First-principles data

According to r²SCAN+rVV10, Ta2NiTeSe4 (space group Cmcm) has a magnetization M of 0.0 Bohr magnetons per atom.
At the r²SCAN level, the NaAg₂Y₃F₁₂(112̄0) surface (space group P3) shows a surface energy per unit area of 0.7 J/m².